Simulation summary

MACE-MPA-0 (machine-learned potential) gives tetragonal Hf$_{3}$Ru$_{2}$Cu in No. 123 a lowest optical phonon frequency at Γ (imaginary shown as negative) of 56.15 1/cm.
r2SCAN predicts that chalcopyrite cadmium tin diarsenide (+1% uniaxial strain parallel to [110]) has a unit cell dimension a of 6.174 Å, a lattice parameter c of 11.96 Å, a density of 5.552 g/cm³, a mean nearest-neighbour distance of 2.634 Å, a minimum first-shell distance around As of 2.625 Å and a maximum distance from As to its first-shell neighbors of 2.667 Å. In experiments on unstrained CdSnAs2 (chalcopyrite, I-42d), a = 6.093, c = 11.936 Å (300 K) and the density is 5.72 g/cm³.
r2SCAN gives Ta2NbCN2 in Pm a lowest optical phonon frequency at Γ (imaginary shown as negative) of 132.8 1/cm.
PBEsol gives GeSi10C in P3m1 (-2% biaxial strain in the (0001) plane) a strain-induced change in total energy of 9.679 meV/atom and an average in-plane stress (tensile positive) of -4.341 GPa.
HSE06 gives monoclinic NaY$_{2}$AgSe$_{4}$ in No. 10 (-1% uniaxial strain parallel to [010]) a calculated lowest direct bandgap of 2.797 eV, a strain-induced change in total energy of 0.652 meV/atom and a stress along the uniaxial loading direction (positive for tension) of -0.838 GPa.
HSE06 gives tetragonal YSc$_{2}$GaN in No. 123 a calculated E$_{g}$ of 0.0 eV.
HSE03 gives hexagonal YbHgSn in No. 186 an average volume per atom of 27 Å³/atom.
r2SCAN gives ilmenite-type magnesium metastannate in No. 148 a bulk modulus K of 162 GPa.
PET-OMat-S (machine-learned potential) predicts that orthorhombic Ti$_{3}$Fe in No. 71 has a modulus of rigidity (Hill average) of 65.36 GPa, a VRH Young's modulus of 168.1 GPa, a Poisson's ratio (Hill) of 0.286, a polycrystalline longitudinal sound velocity of 6.280 km/s, an aggregate shear-wave velocity V$_{S}$ of 3.437 km/s and a Debye temperature from elastic constants of 463.0 K.
HSE06 predicts that trigonal Ce$_{2}$N$_{2}$Se in No. 164 (-1% equibiaxial strain in (0001)) has a lowest optical phonon frequency at Γ (imaginary shown as negative) of 119.5 1/cm.
TPSS gives orthorhombic PbSi$_{3}$CGe$_{3}$ in No. 38 (+2.25% equibiaxial strain in (010)) a density of states within about 0.2 eV of the Fermi energy of 0.270 states/eV per atom.
rev-vdW-DF2 gives trigonal strontium dichloride in No. 164 (remark: without LO-TO splitting) an ω$_{max}$(Γ) of 175 1/cm.
PBEsol gives ScZrSnC in P-6m2 a c$_{33}$ of 220.9 GPa, a c$_{44}$ of 74.02 GPa, a Poisson's ratio (Hill) of 0.224, a polycrystalline longitudinal sound velocity of 5.997 km/s, an aggregate shear-wave velocity V$_{S}$ of 3.577 km/s and a Debye temperature from elastic constants of 452.8 K.
PET-MAD-S 1.6+D3(BJ) (machine-learned potential) predicts that monoclinic Zr$_{2}$PbGeS$_{6}$Se$_{2}$ in No. 8 (-0.5% equibiaxial strain in (100)) has a lowest optical phonon frequency at Γ (imaginary shown as negative) of 32.13 1/cm.
r2SCAN predicts that monoclinic Nb$_{5}$Ga in No. 10 has a unit cell dimension a of 4.455 Å, a unit cell dimension b of 3.442 Å, a lattice parameter c of 7.189 Å, a density of 8.461 g/cm³, a mean nearest-neighbour distance of 2.801 Å and an average distance between Ga and its 14 nearest neighbours of 3.008 Å.
r2SCAN gives Ba2PdAuP2 in P-6m2 (remark: without LO-TO splitting) an ω$_{max}$(Γ) of 246 1/cm.